Computed values

According to HSE06, MgCd5Se4Te2 (P3m1) has an E_form of -0.78 eV atom⁻¹.